DFT results

crystal & symmetry & case & functional & remark & result \\
\hline
In$_5$CdPd$_2$ & Amm2, #38 & - & r2SCAN & - & longest Cd–X distance (X = first-shell neighbor) 2.896 Å \\
GaB$_2$As$_3$ & P6$_3$mc, #186 & +0.5% (0001) biaxial strain & PBEsol & - & electronic DOS in a window of about ±0.4 eV centered on the Fermi energy 0.104 states/eV per atom; elastic strain energy 0.582 meV per atom; avg. in-plane stress (+ = tension) 1.196 GPa \\
IrCoPbO6 & P-31c & - & mBEEF & doubtful: it includes the strain energy of another functional's geometry & energy per atom referenced to the P312 atomic arrangement 1.488 meV per atom \\
AlGa$_6$N$_3$As$_4$ & Imm2, #44 & - & r2SCAN & doubtful: the gap is so narrow that the bands may be crossed or inverted & calculated energy band gap 0.02 eV \\
Pb$_2$SSe & - & isolated sheet, biaxial in-plane strain ε = +1.6% & r2SCAN & - & elastic strain energy 4.357 meV per atom; mean normal membrane stress (tension positive) 0.923 N/m \\
In$_3$Pt$_2$ & P$\bar{3}$m1, #164 & - & RPA@r²SCAN & - & formation enthalpy -0.57 eV atom⁻¹ \\
Zn$_7$MgTe$_8$ & I$\bar{4}$2m, #121 & - & r2SCAN & - & density ρ 5.346 g/cm³; average nearest-neighbor distance ⟨d$_{NN}$⟩ 2.659 Å; lattice constant a 6.158 Å; lattice constant c 24.62 Å; mean Zn-site bond distance (CN = 4) 2.653 Å \\
Ca$_2$CN$_2$H$_2$ & P$\bar{3}$m1, #164 & lattice fixed to that of Sr$_2$CN$_2$H$_2$ & r2SCAN & - & calculated energy band gap 3.34 eV \\